DFT results

rVV10 predicts that In2Ga2SeS2Te (Cm) has a G_VRH of 15.41 GPa, an E_Hill of 39.39 GPa, an ω_max(Γ) of the simulation cell of 297.1 cm^-1, an E_mix (ref. In2Ga2Se3Te and In2Ga2S3Te, both Cm) of -0.357 meV atom⁻¹ and a Poisson's ratio (Voigt–Reuss–Hill average) of 0.278.
PET-OMAD-S (machine-learned potential) gives Mg2NaAlTe4 (I-42m) a G_VRH of 9.07 GPa, an E_Hill of 24.77 GPa, an elastic modulus C11 of 43.56 GPa, an elastic modulus C12 of 27.04 GPa, an elastic modulus C13 of 26.74 GPa and an elastic modulus C33 of 32.28 GPa.